oxygen interstitial close to the amorphous Al2O3/amorphous InGaZn4O7 interface, site 0.6 Å into a-InGaZn4O7 as measured from interface 2, bonding partners 1 In + 1 O + 1 Zn and 1 Al + 2 In + 1 Zn in charge states 0 and -2, respectively | TASK (remark: one site in one model; a metastable level in HSE06; the glass itself may hold the carrier; not converged with the cell's size; the same calculation in HSE06 missed its lab check) | transition level above valence band of amorphous InGaZn4O7 (0/-1) 0.65 eV | transition level above valence band of amorphous InGaZn4O7 (-1/-2) 0.42 eV
oxygen interstitial close to the amorphous HfO2/amorphous InGaZn4O7 interface, 3.3 Å into the amorphous InGaZn4O7 from interface 1, bonded to 1 O + 2 Zn at charge 0, bonded to 1 Hf + 3 Zn at charge -2 | TASK (remark: one site in one model; the glass itself may hold the carrier; includes a wider rearrangement of the stack; the defect moves or rebonds away from this site; not converged with the cell's size; its depth differs with its charge; the same calculation in HSE06 missed its lab check) | transition level above valence band of amorphous InGaZn4O7 (0/-2) 0.51 eV